First-principles data

Within r2SCAN, BaCu6Si2 (space group P4/mmm) is found to have a lightness (L*) of 81, a colour parameter a* of -2, a colour coordinate b* of 5 and a C* of 5. Within HSE06, Cs2NaAsF6 (space group Fm-3m) is found to have a calculated minimum direct energy gap of 6.10 eV, a calculated Eg^SOC of 5.89 eV and a calculated lowest direct bandgap including spin-orbit interaction of 6.07 eV. Within r2SCAN, Ta5WRu4 (space group P4/mmm) is found to have a logarithmic derivative of the magnetic moment with respect to volume of 3.83 and a bulk modulus of elasticity of 261 GPa. Within r2SCAN, Sr2Au6GaSi (space group R-3m) is found to have a width of the hyperbolic region of 0.00 eV and a mean imaginary part of the interband dielectric function from 800 to 2500 nm of 33. Within r2SCAN, LaRhPd4 (space group Cmmm) is found to have an interband ε2 at 3 eV of 14 and an interband ε2 at 5 eV of 7.7. Within r²SCAN+rVV10, CsNaPtBr6 (space group P312) is found to have a volume of 37.3 Å^3/atom. Within r2SCAN, LaAgZn3 (space group P63/mmc) is found to have a zinc 3d occupation number per atom of 10 and an occupied Zn 3d band center relative to the Fermi level of -7.45 eV. Ba7Sr4Ca (space group C2/m) was studied in r2SCAN, where its K0 equals 10 GPa.